According to r2SCAN, Eu2Si [Pnma] has a mass density of 6.35 g/cm3, an E_hull (compound itself excluded from the hull) of -5 meV atom⁻¹, a cohesive energy E_c of 3.59 eV per atom and a total density of states (TDOS) at E_F of 0.32 per eV per atom. At the r²SCAN+rVV10 level, La5Ge2C2 [Pnma] shows a calculated band gap of 0.00 eV. According to r2SCAN, AgBa2O3 [Cmcm] has a modulus of elasticity in shear of 36 GPa and an E of 94 GPa. At the r²SCAN+U level, Mo7WCr8F48 [R-3] (remark: the magnetic order is undecided) shows a maximum local moment m_max of 2.38 Bohr magnetons, a J_s of 0.00 T and a min(E_non-FM) − E_FM of -7 meV per magnetic atom. At the PBEsol level, the (112) surface of Mn4Si7 [P-4c2] (no spin) shows a specific surface energy of 2.63 J m-2. According to r2SCAN, a neutral missing Sn atom (v_{Sn}) in ilmenite-type SnZnO3 (at the Sn-rich extreme) has a formation enthalpy of 9.75 eV. At the r²SCAN+rVV10 level, Ba3As2P [P-62m] shows a calculated band gap of 0.60 eV. At the RPBE level, Pd3ErS4(211) surface [Pm-3n] shows a work function Φ of 4.91 eV. At the r2SCAN level, Co12Nb2P7(11-20) surface [P-6] shows a specific surface energy of 2.32 J m-2. According to r²SCAN+rVV10, InS2 [C2/m] has a magnetic moment per atom of 0.00 μB/atom. At the HSE06 level, Yb3B5O12 [Pmna] shows an enthalpy of formation of -2.93 eV per atom. At the r2SCAN level, an Al interstitial (Al_{i}) in NiMoP2 [P6_3/mmc] shows a change in total magnetization of the cell upon insertion of one Al atom of 0.00 Bohr magnetons. According to r2SCAN, Pt5Mn [Cmmm] has an equilibrium crystal shape (ECS) elongation of 1.01, a Wulff shape flatness of 1.07, an area-averaged γ of the equilibrium crystal shape (ECS) of 1.82 J m-2, an energy of formation of a 5 nm nanocrystal of -0.134 eV per atom and an ECS sphericity of 0.92. According to r²SCAN, against HSE06's band edges, a H interstitial (H_{i}) in TcLi3N3 [P2_1/c] has an E_C − E_D of 0.92 eV and an ionization energy of the deepest defect level, measured from the nearer band edge of 0.92 eV. According to r²SCAN+rVV10, Si2BAs [R3m] has a compression modulus of 108 GPa. According to r²SCAN, against HSE06's band edges, a Ni-on-Cu substitution (Ni_{Cu}) in Cu3PSe2S2 [Pmn2_1] has an ionization energy of the deepest defect level, measured from the nearer band edge of 0.39 eV and a dopant acceptor ionization energy E_A − E_V of 1.18 eV. According to HSE06, W2Ti3O12 [Pbcn] (remark: without LO-TO splitting) has a highest Γ-point phonon frequency of 1067 cm-1. According to r²SCAN+rVV10, Bi2AsS(01-12) surface [R-3m] (remark: perhaps lowered by a distortion) has a specific surface energy of 0.23 J m-2. At the the study of a defect (r²SCAN, against HSE06's band edges, with one trapped carrier's self-interaction removed) level, a H interstitial (H_{i}) in Ti2MgCaO6 [R3] shows a defect formation energy (DFE) with E_F at the center of the band gap, under defect-favoring growth conditions of 0.45 eV. At the r2SCAN level, Cu3Ta7O19 [P63/m] shows a magnetic moment per atom of 0.00 μB/atom. According to r2SCAN, ZnCu2GeSe2S2(010) surface [Pmn2_1] has an ionization potential (IP) of 5.01 eV. At the PBEsol level, TiLa3O [Pm-3m] shows a mass density of 6.51 g/cm3, an E_hull (compound itself excluded from the hull) of 180 meV atom⁻¹ and a total density of states (TDOS) at E_F of 0.98 per eV per atom. According to r²SCAN+U, CoCaOTe(10-10) surface [P6_3mc] has an ionization potential (IP) of 5.19 eV. At the the study of adsorption in HSE06+D4 (starting from r²SCAN+rVV10's structures) level, AuLa5Te4(001) surface [I4/mmm] shows an energy change on oxygen adsorption using the HSE06 hybrid functional with Grimme's D4 dispersion of -1.28 eV, an energy change on sulfur adsorption using the HSE06 hybrid functional with Grimme's D4 dispersion of -1.64 eV and an E_ads(O) − E_ads(S) (HSE06+D4) of 0.361 eV.